| crystal | space group | system | theory | remark | result |
|---|---|---|---|---|---|
| the reaction TiHF3* + H* → TiF3* + H2* on Al-terminated Al3Ti(110) | - | - | harmonic transition-state theory on optB88-vdW//rev-vdW-DF2 | the same calculation in rev-vdW-DF2 missed its lab check on barriers; the saddle is only one stage's, and another may be higher; DFT didn't follow the whole path | common logarithm of the rate constant of the forward reaction in s⁻¹ per site, at 200 °C and unit coverages 4.5; common logarithm of the rate constant of the forward reaction in s⁻¹ per site, at 300 °C and unit coverages 6.1; common logarithm of the rate constant of the forward reaction in s⁻¹ per site, at 400 °C and unit coverages 7.2; log10(k_rev/s⁻¹) at 300 °C, per site at unit coverages 8.5 |
| Pd | Fm-3m, #225 | extrinsic stacking fault (ESF) on (111) | r²SCAN | rough | dilatation normal to the fault plane 0.04 Å |
| fluorine-functionalized amorphous HfO₂ at a coverage of 6.7 F/nm² | - | reaction F* + SiMe3(NMe2) → NMe2* + SiMe3F (SiMe3(NMe2) = (dimethylamino)trimethylsilane), 1.19 nm² periodic slab model | ωB97M-V//r2SCAN+rVV10 | r2SCAN+rVV10 missed its lab check on barriers; one patch of a glass that a learned potential made; the slab has a lower form | ETS − EIS, with the adsorbed state as initial state (IS) 1.69 eV; ETS relative to the separated reactants 0.02 eV |
| amorphous In-Zn oxide (In:Zn = 5:1) | - | O atom (bonded to 3 In; 3.85 Å from the defect) at interstitial H (charge +1; as a hydroxyl; nearest metals In at 2.5 Å, In at 2.7 Å, In at 2.8 Å, In at 2.8 Å and In at 2.9 Å) | HSE06 on r2SCAN geometries | such values missed their lab check; a learned potential made the glass | NQCC C_Q for ¹⁷O 5.41 MHz |
| fluorinated α-Al₂O₃(0001), θ(F) = 10.2 nm⁻² | - | reaction Al* + F* + SiBr4(g) → AlBr* + SiFBr3(g) at a top Al atom (originally bonded to 3 F and 3 O), rebuilt surface geometry, in-plane cell area 1.37 nm² | r2SCAN+rVV10 | not checked against measurements; the starting site has a lower form; the surface has many rebuilt forms, and lower ones may exist | ligand uptake energy (negative = exothermic) -0.27 eV |
| Ga-Zn-O in the amorphous phase (Ga:Zn at. ratio 1:2) | - | O atom (bonded to 1 Ga and 3 Zn; 3.95 Å from the defect) at interstitial H (charge -1; as H on metal; nearest metals Zn at 1.6 Å, Zn at 1.8 Å, Ga at 2.8 Å, Ga at 2.9 Å and Ga at 3.1 Å) | r²SCAN | not checked against measurements; a learned potential made the glass; usually not the lowest form at this charge; without the cell's charged background, about 0.2 eV higher per unit of positive charge; with the core hole its sign may differ | ΔEB(O 1s, initial state) with respect to the pristine-film O average 0.37 eV; initial-state oxygen 1s core-electron binding energy minus that of the same atom without the defect -0.01 eV |
| gaseous AlMe(PH3) | - | name: methyl(phosphine)aluminium | binary-encounter-Bethe (BEB) theory on Hartree-Fock orbitals with an ωB97M-V threshold | not checked against measurements | electron-impact total ionization cross section (TICS) at 50 eV 12.2 Å²; electron-impact total ionization cross section (TICS) at 70 eV 12.0 Å²; electron-impact total ionization cross section (TICS) at 100 eV 11.0 Å²; electron-impact total ionization cross section (TICS) at 200 eV 8.05 Å²; electron-impact total ionization cross section (TICS) at 500 eV 4.44 Å²; electron-impact total ionization cross section (TICS) at 1000 eV 2.62 Å² |
| the reaction CH2C(CH)C(CH2)CH2* → CH2C(C)C(CH2)CH2* + H* on Al-terminated RuAl(100) | - | - | rev-vdW-DF2 | this method missed its lab check | ETS − EIS, with the adsorbed reactant as initial state 1.35 eV |
| asymmetric 40.5° grain boundary (5 -14 3)/(-5 -13 6) (Σ23) in fluorite CoSi2 | - | - | PBEsol + Landauer transport | the same calculation in r2SCAN missed its lab check on pure metals' clean boundaries; a lower structure may exist; may depend on the cell's size; may not be converged | resistance–area product (RA) 2.29 fΩ m²; 1 − T̄ for electrons incident from the (5 -14 3) grain (T̄ = mean transmission probability) 64.7 %; 1 − T̄ for electrons incident from the (-5 -13 6) grain (T̄ = mean transmission probability) 65.1 %; areal Landauer conductance 0.2838 ×10¹⁵ S/m² |
| In-Zn-O in the amorphous phase (In:Zn at. ratio 1:3) | - | Zn atom (neighbours O at 2.00, 2.02, 2.12 and 2.39 Å; H at 1.62 Å; nearest metal Zn at 2.81 Å; 1.62 Å from the defect) at an O vacancy holding two H (charge 0; as two H on metals; the missing O was bonded to 1 In and 3 Zn; nearest metals Zn at 2.1 Å, Zn at 2.1 Å, Zn at 2.3 Å, In at 2.3 Å and Zn at 3.2 Å) | r²SCAN | not checked against measurements; a learned potential made the glass; with the core hole its sign may differ | ΔEB(Zn 1s, initial state) with respect to the pristine-film Zn average 0.66 eV; initial-state zinc 1s core-electron binding energy minus that of the same atom without the defect 0.44 eV |
| gaseous W(CO)(NH3)⁻ | - | quartet, anion of: ammine(carbonyl)tungsten | r2SCAN-D4//ωB97X-D3(BJ) | - | electronic energy of the S = 5/2 state relative to the S = 3/2 state 0.43 eV |
| InGaZnO₄ quenched into the amorphous state at 3 K ps⁻¹ | - | O atom (bonded to 1 In and 2 Ga; 3.75 Å from the defect) at an O vacancy (charge +2; the missing O was bonded to 1 Ga and 2 Zn; nearest metals Ga at 2.0 Å, Zn at 2.1 Å, Zn at 2.7 Å, Ga at 3.1 Å and Ga at 3.1 Å) | r²SCAN | such values missed their lab check; a learned potential made the glass; the structure isn't a minimum in HSE06; includes a lasting rearrangement of the glass | NQCC C_Q for ¹⁷O 4.24 MHz; asymmetry parameter of the nuclear quadrupole interaction 0.84 |
| TiN(111), with a full layer of O in the places of the next N, after adsorbing 19.4 F per nm² | - | reaction HF(g) → F(surface) + 1/2 H2(g), 0.93 nm² cell | RPBE//r2SCAN+rVV10 | not checked against measurements; a rebuilt layer, which a real surface needn't reach | mean energy change of the reaction on going from zero to this coverage -0.53 eV |
| amorphous SiO2 on amorphous InGaZnO4 | - | O vacancy (charge 0; 3.0 Å into the amorphous SiO2 from the interface; nearest its centre are Si at 1.3 Å, Si at 1.5 Å and O at 2.2 Å) in a stack | PBEsol on HSE06 geometries | atoms' shifts narrowly missed their lab check; one small model of the interface | defect-induced chemical shift of the silicon 2p binding energy (initial state, one atom, higher-valued of 2 environments at 3.6 Å from the defect centre) 0.04 eV |
| interstitial O near the interface of SiO2 on Si3N4 | - | 1.9 Å into the amorphous SiO2 from interface 1, bonded to 2 Si at charge +2, bonded to 2 Si at charge -2, Fermi level at the VBM of amorphous Si3N4, against O2 molecules | HISS | one site in one model; includes a wider rearrangement of the stack; the defect moves or rebonds away from this site; not converged with the cell's size; not checked against measurements | E_f (q = +2) -3.09 eV; E_f (q = +1) -2.48 eV |
| beta-Ga₂O₃ | C2/m, #12 | Ag dopant on a Ga site, most stable configuration of each charge state | HSE | not checked against measurements | ΔV_rel (q = -1, EF = EV) 10.3 Å^3; relaxation volume for q = -1, EF at the CBM 2.9 Å^3 |
| gas-phase protolysis WH2Cp2 + HCOOH → WH(HCOO)Cp2 + H2 | - | - | ωB97X-D3(BJ) | - | entropy change of the reaction at 298 K and 1 bar -50.1 J/(mol K); ΣZPE(products) − ΣZPE(reactants) -18.5 kJ/mol |
| p(2×2)-O/Ir(111) (0.25 ML, fcc hollow) | - | surface Ir atom (bonded to 9 Ir, and to N of the adsorbate; 1.2 Å below the adsorbate-free surface's top heavy atom) beside intact adsorbed NH3, adsorbed at an areal density of 0.98/nm² | r2SCAN ΔSCF on r2SCAN+rVV10 geometries | - | binding energy Eb of the iridium 4f7/2 level with respect to the Fermi energy after calibration to one experimental line 60.57 eV; Ir 4f7/2 binding energy shift relative to the substrate peak -0.24 eV; Ir 4f7/2 BE shift from the substrate line (initial-state part only) -0.37 eV; Ir 4f7/2 core-level shift from the substrate line (final-state part only) 0.13 eV |
| an isolated pair of neutral Pd and Pb atoms | - | lowest electronic state found, head-on collision, by centre-of-mass energy | scalar-relativistic LDA | not checked against measurements | closest-approach distance at 300 eV 1.010 Å; closest-approach distance at 1000 eV 0.757 Å; closest-approach distance at 3000 eV 0.557 Å |
| near-interface O vacancy in Al₂O₃/Al₀.₂₅Ga₀.₇₅N(0001) | - | N-face (000-1) Al₀.₂₅Ga₀.₇₅N/a-Al₂O₃ interface 2, site 4.7 Å into the Al₂O₃, bonded to 3 Al | HISS | one site in one model; the same calculation in HSE06 missed its lab check | thermodynamic charge-state transition energy (+1/0) from the valence band top of Al₀.₂₅Ga₀.₇₅N 3.55 eV |
| clean Ru(0001) surface | - | surface Ru atom (bonded to 9 Ru, and to Cl of the adsorbate; level with the adsorbate-free surface's top heavy atom; one of 9 alike) beside the adsorbed product of the step MoCl3* → MoCl2* + Cl* (earlier: MoCl5 dissociates at its bond to Cl, then the fragment gives Cl to the face), adsorbed at an areal density of 0.99/nm² | r2SCAN ΔSCF on r2SCAN+rVV10 geometries | its lab check passed, but had no case like this; the product may have lower forms | binding energy Eb of the ruthenium 3d5/2 level with respect to the Fermi energy after calibration to one experimental line 279.73 eV; Ru 3d5/2 binding energy shift relative to the substrate peak -0.27 eV; Ru 3d5/2 BE shift from the substrate line (initial-state part only) -0.22 eV; Ru 3d5/2 core-level shift from the substrate line (final-state part only) -0.05 eV |
| (H₂)_i in amorphous In–Ga–Zn–O (In:Ga:Zn = 10:1:1) | - | mean of void-adjacent sites | DD-PBE0 + transition-state theory with r2SCAN prefactors | a learned potential made the glass; not checked against measurements | log10 of the lowest-barrier hop rate per second for H₂ migration, charge 0, at 100 °C -2.0; log10 of the lowest-barrier hop rate per second for H₂ migration, charge 0, at 250 °C 2.1; log10 of the lowest-barrier hop rate per second for H₂ migration, charge 0, at 400 °C 4.4 |
| the aqueous cleavage of the Si-N bond of Si(NH2)3-NHSiF3 (a cluster model of silicon nitride) by F⁻ | - | 3 further explicit waters, etchant at 1 mol/L, associative path | LC-ωPBE-D3(BJ)/SMD//B3LYP-D4 | this method missed its lab check; ωB97M-V's Si-N barriers are far below those from measured etch rates | largest free energy barrier at 25 °C measured from the reactants or any preceding minimum 91.5 kJ/mol; base-10 logarithm of the per-bond Eyring rate in s⁻¹ at 25 °C and an etchant concentration of 1 mol L⁻¹ -3.2 |
| hydrolysis of the Ge-H bond of GeH(SiH₃)₂-H (SiGe cluster model) in water | - | +3 explicit H2O, pure H2O, direct, no adduct | r2SCAN-D4/SMD//B3LYP-D4 | this method missed its lab check; ωB97M-V's barriers for Ge and SiGe are far above those from measured etch rates | largest free energy barrier at 25 °C measured from the reactants or any preceding minimum 167.7 kJ/mol; log10(k_Eyring/s⁻¹) per bond at 25 °C in pure water -16.6 |